Calculated properties

formula  system  method  remark  result
isolated neutral Ca–Lu diatomic system  lowest electronic state found, head-on collision, by centre-of-mass energy  scalar-relativistic ωB97M-V  not checked against measurements  minimum approach distance at an energy of 1 eV 2.538 Å; minimum approach distance at an energy of 3 eV 2.135 Å; minimum approach distance at an energy of 10 eV 1.722 Å; minimum approach distance at an energy of 30 eV 1.399 Å; minimum approach distance at an energy of 100 eV 1.081 Å; minimum approach distance at an energy of 300 eV 0.835 Å
an isolated pair of neutral B and Xe atoms  lowest electronic state found, head-on collision, by centre-of-mass energy  scalar-relativistic Hartree-Fock  not checked against measurements  minimum approach distance at an energy of 1000 eV 0.4154 Å; minimum approach distance at an energy of 3000 eV 0.2595 Å
isolated neutral Mg–Zn diatomic system  lowest electronic state found, head-on collision, by centre-of-mass energy  scalar-relativistic ωB97M-V  not checked against measurements  minimum approach distance at an energy of 1000 eV 0.446 Å; minimum approach distance at an energy of 3000 eV 0.2946 Å
isolated neutral Rb–Os diatomic system  lowest electronic state found, head-on collision, by centre-of-mass energy  scalar-relativistic Hartree-Fock  not checked against measurements  minimum approach distance at an energy of 300 eV 0.947 Å; minimum approach distance at an energy of 1000 eV 0.699 Å; minimum approach distance at an energy of 3000 eV 0.514 Å
an isolated pair of neutral Tc and Sn atoms  lowest electronic state found, head-on collision, by centre-of-mass energy  scalar-relativistic ωB97M-V  not checked against measurements  minimum approach distance at an energy of 1 eV 2.004 Å; minimum approach distance at an energy of 3 eV 1.908 Å; minimum approach distance at an energy of 10 eV 1.728 Å; minimum approach distance at an energy of 30 eV 1.501 Å; minimum approach distance at an energy of 100 eV 1.210 Å; minimum approach distance at an energy of 300 eV 0.947 Å
an isolated pair of neutral Ca and Hf atoms  lowest electronic state found, head-on collision, by centre-of-mass energy  scalar-relativistic r²SCAN  not checked against measurements; lacks spin-orbit coupling, which matters here  minimum approach distance at an energy of 1 eV 2.148 Å; minimum approach distance at an energy of 3 eV 1.922 Å; minimum approach distance at an energy of 10 eV 1.639 Å; minimum approach distance at an energy of 30 eV 1.369 Å; minimum approach distance at an energy of 100 eV 1.078 Å
isolated neutral Pd–Pb diatomic system  lowest electronic state found, head-on collision, by centre-of-mass energy  scalar-relativistic MP2  not checked against measurements  minimum approach distance at an energy of 300 eV 1.013 Å; minimum approach distance at an energy of 1000 eV 0.759 Å
an isolated pair of neutral He and Mg atoms  lowest electronic state found, head-on collision, by centre-of-mass energy  scalar-relativistic PBE0  not checked against measurements  minimum approach distance at an energy of 1 eV 1.814 Å; minimum approach distance at an energy of 3 eV 1.360 Å; minimum approach distance at an energy of 10 eV 1.022 Å; minimum approach distance at an energy of 30 eV 0.767 Å; minimum approach distance at an energy of 100 eV 0.4959 Å; minimum approach distance at an energy of 300 eV 0.2863 Å
an isolated pair of neutral C and Ir atoms  lowest electronic state found, head-on collision, by centre-of-mass energy  scalar-relativistic LDA  not checked against measurements  minimum approach distance at an energy of 300 eV 0.644 Å; minimum approach distance at an energy of 1000 eV 0.4444 Å; minimum approach distance at an energy of 3000 eV 0.2964 Å
isolated neutral Co–Lu diatomic system  lowest electronic state found, head-on collision, by centre-of-mass energy  scalar-relativistic CCSD(T)  not checked against measurements; less sure, as one determinant describes the pair poorly  minimum approach distance at an energy of 3 eV 1.573 Å; minimum approach distance at an energy of 10 eV 1.431 Å; minimum approach distance at an energy of 30 eV 1.254 Å; minimum approach distance at an energy of 100 eV 1.034 Å; minimum approach distance at an energy of 300 eV 0.836 Å
isolated neutral Zn–Pt diatomic system  lowest electronic state found, head-on collision, by centre-of-mass energy  scalar-relativistic ωB97M-V  not checked against measurements; lacks spin-orbit coupling, which matters here  minimum approach distance at an energy of 1 eV 1.866 Å; minimum approach distance at an energy of 3 eV 1.768 Å; minimum approach distance at an energy of 10 eV 1.593 Å; minimum approach distance at an energy of 30 eV 1.382 Å; minimum approach distance at an energy of 100 eV 1.122 Å
isolated neutral Cu–Ge diatomic system  lowest electronic state found, head-on collision, by centre-of-mass energy  scalar-relativistic Hartree-Fock  not checked against measurements  minimum approach distance at an energy of 1 eV 1.879 Å; minimum approach distance at an energy of 3 eV 1.721 Å; minimum approach distance at an energy of 10 eV 1.478 Å; minimum approach distance at an energy of 30 eV 1.242 Å; minimum approach distance at an energy of 100 eV 0.998 Å; minimum approach distance at an energy of 300 eV 0.786 Å
an isolated pair of neutral Si and Ar atoms  lowest electronic state found, head-on collision, by centre-of-mass energy  scalar-relativistic r²SCAN  not checked against measurements  minimum approach distance at an energy of 1000 eV 0.4273 Å; minimum approach distance at an energy of 3000 eV 0.262 Å
isolated neutral S–In diatomic system  lowest electronic state found, head-on collision, by centre-of-mass energy  scalar-relativistic PBE0  not checked against measurements  minimum approach distance at an energy of 1 eV 1.758 Å; minimum approach distance at an energy of 3 eV 1.688 Å; minimum approach distance at an energy of 10 eV 1.535 Å; minimum approach distance at an energy of 30 eV 1.319 Å; minimum approach distance at an energy of 100 eV 1.037 Å; minimum approach distance at an energy of 300 eV 0.803 Å
an isolated pair of neutral Pt atoms  lowest electronic state found, head-on collision, by centre-of-mass energy  scalar-relativistic PBE0  not checked against measurements  minimum approach distance at an energy of 300 eV 1.018 Å; minimum approach distance at an energy of 1000 eV 0.782 Å; minimum approach distance at an energy of 3000 eV 0.591 Å
isolated neutral Y–Cd diatomic system  lowest electronic state found, head-on collision, by centre-of-mass energy  scalar-relativistic ωB97M-V  not checked against measurements  minimum approach distance at an energy of 1000 eV 0.688 Å; minimum approach distance at an energy of 3000 eV 0.4842 Å
isolated neutral C–K diatomic system  lowest electronic state found, head-on collision, by centre-of-mass energy  scalar-relativistic ωB97M-V  not checked against measurements  minimum approach distance at an energy of 1 eV 1.739 Å; minimum approach distance at an energy of 3 eV 1.531 Å; minimum approach distance at an energy of 10 eV 1.217 Å; minimum approach distance at an energy of 30 eV 0.974 Å; minimum approach distance at an energy of 100 eV 0.740 Å; minimum approach distance at an energy of 300 eV 0.518 Å
isolated neutral Li–Ni diatomic system  lowest electronic state found, head-on collision, by centre-of-mass energy  scalar-relativistic MP2  not checked against measurements; less sure, as one determinant describes the pair poorly  minimum approach distance at an energy of 10 eV 1.041 Å
isolated neutral Li–Cs diatomic system  lowest electronic state found, head-on collision, by centre-of-mass energy  scalar-relativistic Hartree-Fock  not checked against measurements  minimum approach distance at an energy of 1000 eV 0.3454 Å; minimum approach distance at an energy of 3000 eV 0.2097 Å
isolated neutral Nb–Ba diatomic system  lowest electronic state found, head-on collision, by centre-of-mass energy  scalar-relativistic CCSD(T)  not checked against measurements; less sure, as one determinant describes the pair poorly  minimum approach distance at an energy of 1000 eV 0.712 Å
isolated neutral Ga–I diatomic system  lowest electronic state found, head-on collision, by centre-of-mass energy  scalar-relativistic Hartree-Fock  not checked against measurements  minimum approach distance at an energy of 1 eV 1.975 Å; minimum approach distance at an energy of 3 eV 1.878 Å; minimum approach distance at an energy of 10 eV 1.682 Å; minimum approach distance at an energy of 30 eV 1.434 Å; minimum approach distance at an energy of 100 eV 1.138 Å; minimum approach distance at an energy of 300 eV 0.897 Å
isolated neutral Sc–Tl diatomic system  lowest electronic state found, head-on collision, by centre-of-mass energy  scalar-relativistic ωB97M-V  not checked against measurements  minimum approach distance at an energy of 300 eV 0.886 Å; minimum approach distance at an energy of 1000 eV 0.646 Å; minimum approach distance at an energy of 3000 eV 0.457 Å
isolated neutral K–Au diatomic system  lowest electronic state found, head-on collision, by centre-of-mass energy  scalar-relativistic CCSD(T)  not checked against measurements  minimum approach distance at an energy of 1000 eV 0.627 Å; minimum approach distance at an energy of 3000 eV 0.4418 Å
isolated neutral Co–Se diatomic system  lowest electronic state found, head-on collision, by centre-of-mass energy  scalar-relativistic CCSD(T)  not checked against measurements; less sure, as one determinant describes the pair poorly  minimum approach distance at an energy of 1 eV 1.656 Å; minimum approach distance at an energy of 100 eV 0.999 Å
isolated neutral V–Tc diatomic system  lowest electronic state found, head-on collision, by centre-of-mass energy  scalar-relativistic ωB97M-V  not checked against measurements  minimum approach distance at an energy of 1 eV 1.499 Å; minimum approach distance at an energy of 3 eV 1.446 Å; minimum approach distance at an energy of 10 eV 1.339 Å; minimum approach distance at an energy of 30 eV 1.192 Å; minimum approach distance at an energy of 100 eV 0.988 Å; minimum approach distance at an energy of 300 eV 0.794 Å
isolated neutral Fe–I diatomic system  lowest electronic state found, head-on collision, by centre-of-mass energy  scalar-relativistic LDA  not checked against measurements  minimum approach distance at an energy of 1000 eV 0.619 Å; minimum approach distance at an energy of 3000 eV 0.4451 Å
an isolated pair of neutral Fe and Ba atoms  lowest electronic state found, head-on collision, by centre-of-mass energy  scalar-relativistic r²SCAN  not checked against measurements  minimum approach distance at an energy of 1 eV 1.820 Å; minimum approach distance at an energy of 3 eV 1.711 Å; minimum approach distance at an energy of 10 eV 1.533 Å; minimum approach distance at an energy of 30 eV 1.321 Å; minimum approach distance at an energy of 100 eV 1.074 Å; minimum approach distance at an energy of 300 eV 0.857 Å
an isolated pair of neutral Cl and Fe atoms  lowest electronic state found, head-on collision, by centre-of-mass energy  scalar-relativistic MP2  not checked against measurements  minimum approach distance at an energy of 3 eV 1.496 Å; minimum approach distance at an energy of 10 eV 1.347 Å; minimum approach distance at an energy of 30 eV 1.143 Å; minimum approach distance at an energy of 100 eV 0.885 Å; minimum approach distance at an energy of 300 eV 0.689 Å; minimum approach distance at an energy of 1000 eV 0.475 Å
isolated neutral F–Au diatomic system  lowest electronic state found, head-on collision, by centre-of-mass energy  scalar-relativistic ωB97M-V  not checked against measurements  minimum approach distance at an energy of 1 eV 1.516 Å; minimum approach distance at an energy of 3 eV 1.457 Å; minimum approach distance at an energy of 10 eV 1.331 Å; minimum approach distance at an energy of 30 eV 1.162 Å; minimum approach distance at an energy of 100 eV 0.936 Å; minimum approach distance at an energy of 300 eV 0.720 Å
isolated neutral H–I diatomic system  lowest electronic state found, head-on collision, by centre-of-mass energy  scalar-relativistic Hartree-Fock  not checked against measurements  minimum approach distance at an energy of 1000 eV 0.2085 Å; minimum approach distance at an energy of 3000 eV 0.1113 Å
isolated neutral Sr–Te diatomic system  lowest electronic state found, head-on collision, by centre-of-mass energy  scalar-relativistic Hartree-Fock  not checked against measurements  minimum approach distance at an energy of 1 eV 2.337 Å; minimum approach distance at an energy of 3 eV 2.195 Å; minimum approach distance at an energy of 10 eV 1.932 Å; minimum approach distance at an energy of 30 eV 1.613 Å; minimum approach distance at an energy of 100 eV 1.258 Å; minimum approach distance at an energy of 300 eV 0.960 Å
isolated neutral Ru–Re diatomic system  lowest electronic state found, head-on collision, by centre-of-mass energy  scalar-relativistic r²SCAN  not checked against measurements  minimum approach distance at an energy of 300 eV 0.946 Å; minimum approach distance at an energy of 1000 eV 0.721 Å; minimum approach distance at an energy of 3000 eV 0.531 Å